Calculated properties

formula	symmetry	system	method	remark	result
TiCl4⁻/TiCl4(thf) DEA channel (gas phase, intact THF as the neutral fragment)	-	thf: tetrahydrofuran	r²SCAN-D4//ωB97X-D3(BJ)	not checked against measurements	Eth (thermochemical, 0 K) -1.87 eV
amorphous indium zinc oxide with an atomic In:Zn ratio of 1:2	-	O atom (bonded to 2 In and 2 Zn; 2.80 Å from the defect) at an O vacancy holding two H (charge +2; as one H on metal and a hydroxyl; the missing O was bonded to 2 In and 1 Zn; nearest metals Zn at 1.9 Å, In at 2.0 Å, In at 2.0 Å, In at 3.2 Å and Zn at 3.9 Å)	LAK on r²SCAN geometries	such values missed their lab check; a learned potential made the glass	nuclear quadrupole coupling constant C_Q of ¹⁷O 2.66 MHz
hafnium-doped α-Ga2O3, R-3c, with Hf substituting for 1.56% of the Ga atoms (6.5×10²⁰ /cm³)	-	periodic array of neutral dopants, at the undoped r2SCAN lattice, no spin-orbit coupling	LAK on r²SCAN geometries	the same calculation in HSE06 missed its lab check	optical effective mass for E ∥ c (pure host, rigid bands, equal electron count) 0.389 mₑ; optical effective mass perpendicular to the c axis (undoped host, rigid bands, same electron concentration) 0.371 mₑ
monoclinic ZrO2	P21/c	C on O's site, on the O site with 3 Zr neighbours at a mean 2.09 Å, net spin 2 μB at charge +2 and 1 μB at charge +1, in a metastable form at charge +1	HISS	one charge is never the lowest (negative U); the spin is unsure; such values missed their lab check	photon energy of vertical emission on electron capture at charge +2, if radiative 1.37 eV; E_opt (vertical), electron photoionization to the conduction band from charge +1 3.65 eV
amorphous Ga-Zn oxide (Ga:Zn = 1:5)	-	O atom (bonded to 4 Zn at 1.88 to 2.08 Å) (the higher in coupling of 2 such), defect-free, quenched sample 4	HSE06 on r²SCAN geometries	such values missed their lab check; a learned potential made the glass	nuclear quadrupole coupling constant C_Q of ¹⁷O 4.08 MHz
bare AlN(10-10)	-	C atom (bonded to O and Mo; C-O 1.14 Å, C-Mo 2.06 Å; one of 2 alike) of intact adsorbed Mo(CO)6, coverage 1.08 per nm²	r²SCAN+rVV10	a bond of the surface opens	height h above the top non-H atom of the adsorbate-free slab 4.5 Å
ordered Hf0.5Zr0.5O2	#7	substitutional Rh impurity at the Hf site, net spin 0 μB at charge -1 and 1 μB at charge -2	r2SCAN	such energies were too low in their lab check	photon energy of vertical emission on electron capture at charge -1, if radiative 0.28 eV; E_opt (vertical), electron photoionization to the conduction band from charge -2 2.87 eV
amorphous indium zinc oxide with an atomic In:Zn ratio of 1:3	-	O atom (bonded to 1 In and 3 Zn; 2.87 Å from the defect) at an O vacancy holding one H (charge +1; as H on metal; the missing O was bonded to 4 Zn; nearest metals Zn at 1.9 Å, Zn at 2.0 Å, Zn at 2.1 Å, Zn at 2.7 Å and Zn at 3.4 Å)	HSE06 on r²SCAN geometries	such values missed their lab check; a learned potential made the glass; the sign means little, as η is near 1	nuclear quadrupole coupling constant C_Q of ¹⁷O 2.45 MHz